DFT results

Q: What does rVV10 give for the (10-10) facet of hexagonal GeMg2 (P-62m) (6.2 Å film) (remark: doubtful: it includes the strain energy of another functional's geometry)?
A: The specific surface energy is 0.89 J m⁻².

Task: estimate the SevenNet-0 (machine-learned potential) result for the (110) facet of tetragonal PdSc2Zr (P4/mmm) (4.6 Å film).
Answer: specific surface energy 1.16 J m⁻²

Q: What does DFT-LDA give for the (11-20) facet of hexagonal AsSc2Te (P63/mmc) (9.8 Å film) (remark: doubtful: it includes the strain energy of another functional's geometry)?
A: The specific surface energy is 1.23 J m⁻².

Q: What does r²SCAN give for the (110) facet of orthorhombic Ag2BaSe2SiTe2 (Fmm2) (10.9 Å film)?
A: The specific surface energy is 0.23 J m⁻².

Q: What does MS-B86bl give for the (010) surface of CoNi2Te2 (Ibam) (10.4 Å film) (remark: doubtful: it includes the strain energy of another functional's geometry)?
A: The specific surface energy is 0.34 J m⁻².

Q: What does PET-OMat-S (machine-learned potential) give for the (100) facet of tetragonal CuTiW (P4/nmm) (6.3 Å film)?
A: The specific surface energy is 2.64 J m⁻².

Q: What does GGA-PBEsol give for the (010) surface of LiSbS (P21/m) (10.9 Å film) (remark: doubtful: the cells may differ in a second way, such as a distortion that only some of them made, so their differences needn't come from the stated change)?
A: The specific surface energy is 0.50 J m⁻².

Q: What does PET-OMat-S (machine-learned potential) give for the (110) facet of tetragonal ordered Ag2Te0.5Se2.5 (I4/m) (6.2 Å film)?
A: The specific surface energy is 0.34 J m⁻².

Task: estimate the DFT-LDA result for the (010) facet of orthorhombic CrV11 (Cmmm) (6.3 Å film) (remark: doubtful: it includes the strain energy of another functional's geometry).
Answer: specific surface energy 2.89 J m⁻²

Task: estimate the r²SCAN result for the (101) surface of Ta3Mo2Rh (P4/mmm) (9.1 Å film).
Answer: specific surface energy 3.02 J m⁻²

Task: estimate the GGA-PBEsol result for the (010) facet of monoclinic F6Mn2Sr (C2/m) (6.1 Å film) (remark: not the ground state).
Answer: specific surface energy 0.40 J m⁻²

Q: What does r²SCAN give for the (100) facet of tetragonal NbNi2Si2 (I4/mmm) (7.2 Å film)?
A: The specific surface energy is 2.50 J m⁻².

Task: estimate the SevenNet-l3i5 (machine-learned potential) result for the (100) facet of orthorhombic BeCd4Te5 (Imm2) (4.4 Å film).
Answer: specific surface energy 0.15 J m⁻²

Q: What does HSE give for the (10-10) facet of hexagonal Ag3CuIn3 (P63/mmc) (14.4 Å film) (remark: doubtful: it includes the strain energy of another functional's geometry)?
A: The specific surface energy is 0.58 J m⁻².

Task: estimate the PBEsol+D3 result for the (110) facet of tetragonal AlNaSe2 (I-42d) (9.4 Å film) (remark: doubtful: it includes the strain energy of another functional's geometry).
Answer: specific surface energy 0.64 J m⁻²

Task: estimate the r2SCAN+SOC result for the (010) facet of monoclinic As4MoV (Cm) (9.8 Å film) (remark: doubtful: it includes the strain energy of another functional's geometry).
Answer: specific surface energy 1.45 J m⁻²